First-principles data

With GGA-PBEsol, we obtain for the (001) surface of CuAu2 (C2/c) (6.8 Å film) an E_surf of 1.09 J/m².
Calculations on a (10-10)-oriented hexagonal AlInO3 surface (P63/mmc, hexagonal) (thickness t = 8.5 Å) with GGA-PBEsol yield an EA of 4.40 eV.
Calculations on the (001) surface of tetragonal BaO2 (I4/mmm) (10.4 Å film) with PW91 yield a VBM depth below vacuum of 4.19 eV.
Calculations on the point defect Sn_Nb (site 2 of 2) in monoclinic Nb2YLaO8 (C2, monoclinic) (sublattice concentration 1/4) with GGA-PBE yield a net spin magnetic moment per cell of 1 μ_B and a largest on-site spin moment of 0.266 μ_B.
Calculations on the (010) surface of Hg2Zn3S4Se (Imm2) (5.9 Å film) with GGA-PBEsol yield an EA of 4.27 eV.
With DFT-LDA, we obtain for a (11-20)-oriented trigonal MoTiC surface (P3m1, trigonal) (thickness t = 7.5 Å) a N(E) within ~0.2 eV of EF of 0.788 states/eV per atom.
Calculations on a free-standing 2D crystal of trigonal Ge2Al2S5 (P-3m1, trigonal) (2 monolayers) with r²SCAN (remark: doubtful) yield a work function of 5.41 eV.
With PET-MAD-S 1.6 (machine-learned potential), we obtain for rhombohedral silver tin diselenide (AgSnSe2) (R-3m, rhombohedral) a cell volume per atom of 23.2 Å^3/atom.
With SCAN, we obtain for cubic NbLi3S4 (P-43m, cubic) a cell volume per atom of 27.7 Å^3/atom.
With MACE-MPA-0+D3(BJ) (machine-learned potential), we obtain for TiSiO4 (Cmmm) a cell volume per atom of 9.1 Å^3/atom.
With GGA-PBE, we obtain for the point defect Fe_i^× in orthorhombic FePCl (Pmn21, orthorhombic) (24 atoms per supercell) a net spin magnetic moment per cell of 2.001 μ_B and a largest on-site spin moment of 1.397 μ_B.
Calculations on a (100)-oriented tetragonal NiCoBaAs2 surface (I-4m2, tetragonal) (thickness t = 4.0 Å) with GGA-PBEsol yield a N(E) within ~0.2 eV of EF of 0.785 states/eV per atom, a degree of spin polarisation around EF of -39.09 % and a largest on-site spin moment of 0.809 μ_B.
Calculations on rhombohedral InAl5Sc2O12 (R3, rhombohedral) with MACE-MPA-0 (machine-learned potential) yield a cell volume per atom of 9.9 Å^3/atom.
Calculations on TiMoP (Pmn21) with PET-OMat-S (machine-learned potential) yield a K0 of 196 GPa.
Calculations on the (11-20) surface of In3Ga2As3Sb2 (R3m) (6.5 Å film) with GGA-PBEsol yield an EA of 4.61 eV.
With rVV10, we obtain for tetragonal Pd5CoI2 (I4/mmm, tetragonal) a calculated bandgap energy of 0.00 eV.
Calculations on Ga2S2Se (Imm2) with PET-MAD-S 1.6 (machine-learned potential) yield a cell volume per atom of 22.9 Å^3/atom.
Calculations on Ag2CO3 (P21/m) with GGA-PBE (remark: doubtful) yield a hole effective mass (harmonic mean over directions) of 1.064 m_0.
Calculations on a (110)-oriented chalcopyrite magnesium germanium phosphide surface (thickness t = 6.2 Å) with GGA-PBE yield an average nearest-neighbor distance of 2.351 Å, a film thickness t from the outermost nuclear positions of 4.778 Å and a minimum distance between any two atoms of 2.212 Å.
With GGA-PBE, we obtain for the (001) surface of Sr2FeO4 (I4/mmm) (6.2 Å film) (remark: doubtful) a N(E) within ~0.2 eV of EF of 0.202 states/eV per atom and a degree of spin polarisation around EF of -29.60 %.
With r²SCAN, we obtain for Si substituting for N (site 4 of 6) in GaSc2Al3N6 (Amm2) (1 in 12) a calculated largest energy gap near the Fermi level of 0.990 eV and a calculated gap between the highest occupied and lowest unoccupied levels of 0.000 eV.
With GGA-PBE, we obtain for the (001) surface of MoTe2 (Pa-3) (10.1 Å film) (remark: doubtful: the cells may differ in a second way, such as a distortion that only some of them made, so their differences needn't come from the stated change) a N(E) within ~0.2 eV of EF of 0.560 states/eV per atom, a degree of spin polarisation around EF of -15.69 % and a largest on-site spin moment of 1.042 μ_B.
Calculations on a (11-20)-oriented hexagonal NbVC2 surface (P-6m2, hexagonal) (thickness t = 9.1 Å) with PET-OMat-S (machine-learned potential) yield an E_surf of 2.75 J/m².
Calculations on a (11-20)-oriented hexagonal MoTaCN surface (P-6m2, hexagonal) (thickness t = 7.2 Å) with GGA-PBEsol yield an E_surf of 1.40 J/m².